Computed values

Fluorine hopping between interstitial positions in GaP (gallium phosphide) (zinc-blende, -1 charge state) was studied in r2SCAN meta-GGA (remark: not checked against measurements), where its migration barrier in all three dimensions equals 1.11 eV.
Platinum hopping between interstitial positions in ZnTe (zinc telluride) (No. 216) (zinc-blende, neutral) was studied in HSE06 hybrid DFT, where its energy barrier for three-dimensional migration equals 0.54 eV.
Diffusion of the Ni(Cd)-V(Cd) complex in CdTe (cadmium telluride) (No. 216) (zinc-blende, -2 charge state, unpaired electrons: 2) was studied in r2SCAN meta-GGA, where its energy barrier for three-dimensional migration equals 1.16 eV and its highest solute-jump saddle-point energy E_sp equals 1.16 eV.
Within HSE06 hybrid DFT, diffusion of the As(N)-V(N) complex in AlN (aluminum nitride) (No. 186) (wurtzite, +1 charge state) is found to have an E_m in the (0 0 1) plane of 4.97 eV and a highest solute-jump saddle-point energy E_sp of 3.42 eV.
Zn migration by the vacancy mechanism in GaN (wurtzite, on Ga's site, paired with a vacancy of Ga, charge -4) was studied in RPA+ on r2SCAN's orbitals (remark: The guest and the vacancy have formal charges of one sign, so they may repel, and be kept together only by the definition; this method missed its lab check), where its E_m in the (0 0 1) plane equals 2.24 eV.
Helium hopping between interstitial positions in ZnSe (zinc selenide) (zinc-blende, neutral) was studied in CCSD(T) embedded in RPA+ (remark: this method missed its lab check), where its migration barrier in all three dimensions equals 0.66 eV.
Within HSE06 hybrid DFT, Br migration by the interstitial mechanism in SnO (P4/nmm) (tetragonal, charge +1) is found to have an E_m in the (0 0 1) plane of 1.05 eV.
Within r2SCAN meta-GGA, manganese hopping between interstitial positions in ZrSiO₄ (zirconium silicate) (No. 141) (zircon-type, +3 charge state, unpaired electrons: 4) is found to have an energy barrier for migration along [0 0 1] of 0.71 eV and a migration barrier ΔE_m in all three dimensions (upper limit) of 1.74 eV.
Fluorine hopping between interstitial positions in Al₂O₃ (alumina) (corundum, +1 charge state) was studied in RPA+ on r2SCAN's orbitals (remark: At the highest saddle the closed shell isn't the lowest electronic state; this method missed its lab check), where its E_m in the (0 0 1) plane equals 2.28 eV.
Within r2SCAN on a learned potential's paths, vacancy-mediated oxygen self-diffusion in OI-hafnium oxide (ion charge: -2, path: the easiest) is found to have a migration barrier of 0.58 eV.
Si migration by the interstitial mechanism in BN (zinc-blende, charge +2) was studied in HSE06 hybrid DFT (remark: this method missed its lab check), where its migration barrier in all three dimensions equals 4.45 eV.
In migration by the interstitial mechanism in Si (diamond-cubic, charge +1) was studied in HSE06 hybrid DFT, where its migration barrier in all three dimensions equals 1.25 eV.
Nickel hopping between interstitial positions in GeO₂ (germanium dioxide) (No. 136) (rutile, +2 charge state, unpaired electrons: 2) was studied in r2SCAN meta-GGA (remark: By the program's test, r2SCAN's top is a crossing of two electronic states, and not a smooth saddle), where its energy barrier for migration along [0 0 1] equals 1.16 eV and its migration barrier ΔE_m in all three dimensions (upper limit) equals 2.66 eV.
Within HSE06 hybrid DFT, nickel hopping between interstitial positions in LiTaO₃ (lithium tantalate) (No. 161) (rhombohedral, +2 charge state, unpaired electrons: 2) is found to have an E_m in the (0 0 1) plane of 1.94 eV.
Within r2SCAN meta-GGA, W migration by the interstitial mechanism in YF3 (Pnma) (orthorhombic, charge +2, unpaired electrons: 2) is found to have an energy barrier for migration along [0 1 0] of 1.79 eV and a migration barrier ΔE_m in all three dimensions (upper limit) of 2.21 eV.
Within RPA+ on r2SCAN's orbitals, zirconium hopping between interstitial positions in AlAs (aluminum arsenide) (zinc-blende, +1 charge state, unpaired electrons: 3) (remark: If the spin changes on the way, to 1 unpaired electrons, the barrier in r2SCAN could be as low as 1.82 eV) is found to have a migration barrier in all three dimensions of 2.41 eV.
Within HSE06 hybrid DFT, O migration by the interstitial mechanism in InGaAs2 (P-4m2) (ordered zinc-blende, charge 0) is found to have an E_m in the (0 0 1) plane of 1.66 eV.
Within HSE06 hybrid DFT, zirconium hopping between interstitial positions in SiC (silicon carbide) (No. 216) (3C, +2 charge state) (remark: If the spin changes on the way, to 2 unpaired electrons, the barrier in r2SCAN could be as low as 1.84 eV) is found to have an energy barrier for three-dimensional migration of 1.93 eV.
Within r2SCAN meta-GGA, tantalum hopping between interstitial positions in Si₂N₂O (disilicon dinitride oxide) (No. 36) (orthorhombic, +2 charge state, unpaired electrons: 3) is found to have an energy barrier for migration along [0 0 1] of 1.04 eV and an upper limit of the migration energy within the (1 0 0) plane of 3.92 eV.
Sulfur hopping between interstitial positions in ordered Hf₀.₅Zr₀.₅O₂ (No. 7) (ordered ferroelectric, +2 charge state) was studied in HSE06 hybrid DFT, where its energy barrier for migration along [1 0 0] equals 1.37 eV.
Barium hopping between interstitial positions in BaTe₂ (barium ditelluride) (No. 140) (ion charge: 2, path: the easiest) was studied in HSE06 on a learned potential's paths, where its migration barrier equals 0.14 eV.
Chlorine hopping between interstitial positions in Tb₅O₄(SeO₃)₂Cl₃ (No. 12) (ion charge: -1, path: the easiest) was studied in HSE06 on a learned potential's paths, where its migration barrier equals 0.70 eV.
Within HSE06 hybrid DFT, diffusion of the C(O)-V(O) complex in Y₂O₃ (yttrium oxide) (No. 206) (bixbyite, -2 charge state) (remark: At the highest saddle the closed shell isn't the lowest electronic state) is found to have an energy barrier for three-dimensional migration of 2.51 eV and a highest solute-jump saddle-point energy E_sp of 2.38 eV.
S migration by the vacancy mechanism in 6H-ZnS (P63mc) (charge: -2, path: the easiest) was studied in HSE06 on a learned potential's paths, where its migration barrier equals 1.64 eV.
Argon hopping between interstitial positions in ordered Si₀.₅Ge₀.₅ (ordered zinc-blende, neutral) was studied in RPA+ on HSE06's orbitals, where its migration barrier in all three dimensions equals 1.43 eV.
Within r2SCAN meta-GGA, Hf migration by the interstitial mechanism in C (Fd-3m) (diamond-cubic, charge 0) is found to have an energy barrier for three-dimensional migration of 3.27 eV.
Within HSE06 hybrid DFT, helium hopping between interstitial positions in InGaZnO₄ (IGZO) (No. 10) (ordered crystalline, neutral) is found to have an energy barrier for migration along [0 1 0] of 1.10 eV.
Gold hopping between interstitial positions in LaAlO₃ (lanthanum aluminate) (No. 167) (rhombohedral, -1 charge state) was studied in r2SCAN meta-GGA, where its E_m in the (1 1̄ 2) plane equals 0.91 eV and its migration barrier ΔE_m in all three dimensions (upper limit) equals 1.13 eV.
Within r2SCAN meta-GGA, Mo migration by the vacancy mechanism in Au (Fm-3m) (fcc, on Au's site, paired with a vacancy of Au) is found to have an energy barrier for three-dimensional migration of 1.16 eV, a highest solute-jump saddle-point energy E_sp of 1.16 eV, an activation energy for diffusion (E_a) of 1.55 eV, a vacancy formation energy (VFE) of 0.46 eV and a binding energy between a solute atom and a vacancy (positive if favourable) of 0.07 eV.
Be migration by the interstitial mechanism in SrTiO3 (tetragonal, charge +2) was studied in r2SCAN meta-GGA (remark: this method missed its lab check), where its migration barrier in all three dimensions equals 1.28 eV.
Fluorine hopping between interstitial positions in TiO₂ (titanium dioxide) (rutile, +1 charge state) was studied in RPA+ on r2SCAN's orbitals (remark: At the highest saddle the closed shell isn't the lowest electronic state; this method missed its lab check), where its migration energy barrier in the [1 1̄ 0] direction equals 2.36 eV.
Within r2SCAN on a learned potential's paths, vacancy-mediated boron self-diffusion in Ti₃B₄ (No. 71) (path: the easiest) is found to have a migration barrier of 1.68 eV.